Simulation summary

When a B atom (in B2H5; bonded to 3 H and B, and to 2 Ni and Al of the surface) of reacted B2H6 (split into B2H5 (on Al and Ni) and H (on Ni)) on bare NiAl(110) (coverage 1.08 per nm²) is calculated with PBEsol ΔSCF on r²SCAN+rVV10 geometries (remark: not checked against measurements; other products may be lower), the core-level B 1s binding-energy shift (relative to B bonded to 4 H and B in gaseous B2H6, after adding the adsorbate-free surface's work function) is -2.78 eV.
We ran LAK on r²SCAN geometries on a Ga atom (bonded to 4 O; 3.00 Å from the defect) at interstitial H (charge -1; as a hydroxyl; nearest metals In at 2.6 Å, In at 2.8 Å, Ga at 2.9 Å, Ga at 3.0 Å and Ga at 3.4 Å) in amorphous In-Ga oxide (In:Ga = 1:2) (remark: such values missed their lab check; a learned potential made the glass; metals trap two of the electrons, and in HSE06 such forms are almost never as stable as charge +1) and found that its quadrupole coupling C_Q of ⁷¹Ga is 20.8 MHz.
When a near-interface N dangling bond with two N-Si back bonds in a nitrided-SiO2/Si(110) stack (0.3 Å into the amorphous SiO2 from interface 2, total charge 0, reaction: N• + H2 → N-H + H) is calculated with RPBE (remark: one path at one site in one model; the released atom ends up bonded, not free; not checked against measurements), the forward barrier is 0.72 eV, the reverse barrier is 1.72 eV and the reaction energy (final less initial state) is -1.00 eV.
We ran HSE06 on r²SCAN geometries on an O atom (neighbours Zn at 1.90 Å (which has 4 O), In at 2.03 Å (4 O), In at 2.05 Å (5 O); 2.44 Å from the defect) at an O vacancy (charge +1; the missing O was bonded to 3 In; nearest metals In at 2.2 Å, In at 2.3 Å, In at 3.0 Å, Zn at 3.2 Å and In at 3.7 Å) in amorphous InGaZnO4 of low density (4.75 g/cm³) (remark: not checked against measurements; a learned potential made the glass; this form is never the stable one in HSE06) and found that its isotropic ¹⁷O hyperfine coupling is -82.2 MHz, its principal ¹⁷O hyperfine value (smallest in size) is -73.6 MHz, its principal ¹⁷O hyperfine value (middle in size) is -74.7 MHz and its principal ¹⁷O hyperfine value (largest in size) is -98.4 MHz.
When Co_i diffusion in Ti2CN (I41/amd, tetragonal) (alloy with an ordered atomic arrangement) is calculated with DFT-r2SCAN, the Bader charge of Co (in the lowest state) is 0.21 e, the magnetic moment of Co (in the lowest state) is 0.0 μB, the relaxation volume (in the lowest state) is 15.8 Å³, the shortest Co-C distance (in the lowest state) is 1.91 Å, the shortest Co-N distance (in the lowest state) is 1.93 Å and the shortest Co-Ti distance (in the lowest state) is 2.15 Å.
We ran ωB97M-V//ωB97X-D3(BJ) on the gas-phase ligand exchange Rh(Me-amd)(CO)2 + BH3 → RhH(CO)2 + BH2N(C(CH3)(NCH3))(CH3) (Me-amd: N,N'-dimethylacetamidinate) (remark: not checked against measurements) and found that its reaction enthalpy at 298 K is -16.0 kJ/mol, its Gibbs energy of reaction at 100 °C and 1 bar is -34.0 kJ/mol, its Gibbs energy of reaction at 200 °C and 1 bar is -39.2 kJ/mol, its Gibbs energy of reaction at 300 °C and 1 bar is -44.3 kJ/mol and its Gibbs energy of reaction at 400 °C and 1 bar is -49.5 kJ/mol.
When an ordered monolayer of the carboxylic acid C9H18O2 (R-COOH → RCOO* + ½ H2, R = octyl) on unmodified copper (111) (molecules packed at 5.21 per nm², 2 to a cell) is calculated with optB88-vdW on rev-vdW-DF2 geometries (remark: not checked against measurements; noisy by about 0.05 eV), the work function of the uncoated surface is 5.08 eV.
When the elementary step SiClCH2CHCH2* + * → SiCH2CHCH2* + Cl* on CoSi2(111) with Si termination is calculated with harmonic transition-state theory on r²SCAN+rVV10//rev-vdW-DF2 (remark: the same calculation in rev-vdW-DF2 missed its lab check on barriers; the saddle has no imaginary mode on a rigid slab), the log10 of the forward rate constant in s⁻¹ (200 °C) is 1.3, the log10 of the forward rate constant in s⁻¹ (300 °C) is 3.4, the log10 of the forward rate constant in s⁻¹ (400 °C) is 4.9 and the log10 of the backward rate constant in s⁻¹ (300 °C, per site at unit coverages) is 3.1.
We ran PBEsol on HSE06 geometries on a Ga vacancy next to Al at the Ga position (V_Ga–Al_Ga) in GaN (gallium(III) nitride) (charge 0, spin 3/2, about Cs symmetry, nucleus: N with 1 Al at 1.87 Å and 2 Ga at 1.92 Å, 3.51 Å from the atom with the most spin) and found that its isotropic ¹⁴N hyperfine coupling a is 7.94 MHz, its axial ¹⁴N hyperfine coupling b (A∥ = a + 2b) is 8.12 MHz, its quadrupole coupling eQVzz/h of ¹⁴N is 2.21 MHz and its net spin on the atom (in its Voronoi cell) is 0.548 electrons.
When the reaction SiCl2I* → SiClI* + Cl* on Ni/Si-terminated NiSi(111) is calculated with harmonic transition-state theory on r²SCAN+rVV10//rev-vdW-DF2 (remark: the same calculation in rev-vdW-DF2 missed its lab check on barriers), the log10 of the forward rate constant in s⁻¹ (200 °C) is 10.0, the log10 of the forward rate constant in s⁻¹ (300 °C) is 10.5 and the log10 of the forward rate constant in s⁻¹ (400 °C) is 10.8.
When the band of the Si-Si stretch of SiH3 bonded to Si (mixed with the motion of the slab's own bonds; one mode per cell) at the reacting site after the step SiH4(g) → SiH3* + H* (at two bonded surface atoms (bare Si and bare Si)) on otherwise H-covered Si(110) (1.3 nm² cell) is calculated with DFT-PBEsol (remark: the product may have lower forms), the mean length of the stretching bonds is 2.353 Å.
We ran CCSD(T)//ωB97X-D3(BJ) on electron-impact ion-pair formation from gas-phase GaH2(NH3) producing GaH2⁻ and NH3⁺ (remark: not checked against measurements) and found that its thermochemical threshold energy at 0 K is 9.65 eV.
When a Ga atom (neighbours O at 1.86, 1.87 and 1.93 Å; nearest metal Zn at 3.03 Å; 1.75 Å from the defect) with the most spin in its sphere at an O vacancy (charge +1; the missing O was bonded to 2 Ga and 1 Zn; nearest metals Ga at 1.7 Å, Zn at 2.6 Å, Zn at 3.1 Å, Ga at 3.2 Å and Zn at 3.5 Å) in amorphous In-Ga-Zn-O (In:Ga:Zn = 1:3:6) is calculated with DFT-r2SCAN (remark: a learned potential made the glass; this form is never the stable one in HSE06), the net s spin on the atom (in its PAW sphere) is 0.168 electrons, the net p spin on the atom (in its PAW sphere) is 0.126 electrons and the net d spin on the atom (in its PAW sphere) is -0.001 electrons.
When substitutional C on the Ta site 0.6 Å below the N-terminated ε-TaN(10-11) surface (structural relaxation displaces carbon from the site) is calculated with r²SCAN+rVV10 on rescaled rev-vdW-DF2 geometries (remark: the same calculation in rev-vdW-DF2 missed its lab check on pure metals), the substitution energy (C taken from gaseous CH4 minus 2 H2, Ta returned to solid Ta) is 4.07 eV.
When the aqueous equilibrium [TiO(H2O)5]²⁺ + C5H8O2 ⇌ [Ti(C5H7O2)(OH)(H2O)3]²⁺ + 2 H2O (ligand, in any protonation state: acetylacetonate) is calculated with PBE0-D3(BJ)/SMD//B3LYP-D4 with 12 explicit outer waters (remark: not checked against measurements, and ωB97M-V/SMD's mean absolute error on binding constants is 1.8 log units), the log10 of the equilibrium constant at 25 °C is 6.9.
When the reaction CH* → C* + H* on Si-terminated C54-TiSi2(111) is calculated with optB88-vdW//rev-vdW-DF2 (remark: the same calculation in rev-vdW-DF2 missed its lab check), the activation barrier from the adsorbed reactant is 1.14 eV.
We ran DFT-PBEsol on polar orthorhombic Hf0.5Zr0.5O2 (space group 29) with cation-site Ca at 6.25% and compensating O vacancies on 3.12% of the O sublattice ((111) film, in-plane biaxial strain 0%, a single quasi-random Hf15Zr15Ca2O62 configuration) (remark: not checked against measurements) and found that its lattice constant a is 5.243 Å, its lattice constant b is 5.042 Å and its lattice constant c is 5.101 Å.
We ran DFT-r2SCAN on Cl in an interstitial position (Cl_i) in B4C (boron carbide) (Cm, monoclinic) (remark: the spin is unsure; a lower state may be missing) and found that its unpaired electrons (charge +1) is 0.0, its unpaired electrons (charge -1) is 0.0, its unpaired electrons (charge -2) is 1 and its unpaired electrons (charge -3) is 0.0.
We ran r²SCAN ΔSCF on r²SCAN+rVV10 geometries on an F atom (bonded to 2 W of the surface) of reacted MoF6 (split into F4Mo (on W) and 2 × F (on W)) on W(110) (clean surface) (θ = 0.88 nm⁻²) (remark: its lab check passed, but had no case like this; other products may be lower) and found that its core-level F 1s binding energy (from the Fermi level, calibrated to one measured line) is 684.35 eV.
We ran harmonic transition-state theory on rev-vdW-DF2 on scission of CH3CH(CH3)O* into CH3C(CH3)O* and H* on γ-TiAl(110) terminated by Al (remark: this method missed its lab check on barriers) and found that its log10 of the forward rate constant in s⁻¹ (200 °C) is -2.9, its log10 of the forward rate constant in s⁻¹ (300 °C) is -0.2, its log10 of the forward rate constant in s⁻¹ (400 °C) is 1.6 and its log10 of the backward rate constant in s⁻¹ (300 °C, per site at unit coverages) is 0.2.
When MoH2Cp2 adsorbed on Mo(111) is calculated with RPBE//rev-vdW-DF2 (remark: the same calculation in rev-vdW-DF2 missed its lab check on binding energies; some starts fell apart, so it may be short-lived), the harmonic free energy of adsorption at 10 Pa (200 °C) is -0.16 eV, the harmonic free energy of adsorption at 10 Pa (300 °C) is 0.13 eV and the harmonic free energy of adsorption at 10 Pa (400 °C) is 0.41 eV.
We ran r²SCAN molecular dynamics on the C recoil in SiC (silicon carbide) (F-43m, cubic) (one 20.6 eV recoil event along [0.17 -1 0.01] in a 184-atom cell at 0 K, 4-fold coordinated by Si, launched 48° from the vector to a bonded neighbour, initial line of flight passing 0.7 Å from the C atom 4.3 Å ahead) and found that its kinetic energy of the struck atom (at 2.51 fs) is 18.21 eV, its kinetic energy of the struck atom (at 3.17 fs) is 17.00 eV, its kinetic energy of the struck atom (at 5.3 fs) is 12.91 eV, its kinetic energy of the struck atom (at 7.76 fs) is 9.82 eV, its kinetic energy of the struck atom (at 10.54 fs) is 8.40 eV and its kinetic energy of the struck atom (at 16.77 fs) is 4.85 eV.
We ran HSE06 band edges on the r²SCAN+rVV10 line-up on a shorted metal-ferroelectric-metal structure of Pca2_1 ZrO2(001) with Ti(0001) as top and bottom electrodes (film thickness: 8 cation planes, electrodes: hcp Ti strained to the film, interfaces: abrupt, single domain, P reference: cubic fluorite) (remark: this method missed its lab check; the film became distorted at an interface) and found that its electron barrier (interface that the polarization points away from) is 1.08 eV, its electron barrier (interface that the polarization points toward) is 1.00 eV, its hole barrier (interface that the polarization points away from) is 4.45 eV and its hole barrier (interface that the polarization points toward) is 4.53 eV.
We ran transition-state theory on rev-vdW-DF2//r²SCAN+rVV10 on bis(ethylcyclopentadienyl)ruthenium adsorbed on a full inhibitor layer of trimethoxy(propyl)silane (bound by Si(nPr)(OMe)3 + H* → SiC5H13O2* + CH4O; 2.0 per nm²) on amorphous WO3 with 4.1 OH per nm² (a model of tungsten's native oxide) (1.46 nm² cell, gas at 10 Pa) (remark: not checked against measurements; one patch of a glass that a learned potential made; with estimated vibrations) and found that its log10 of the equilibrium fractional coverage by the intact molecule, ignoring reactions (250 °C) is -7.9.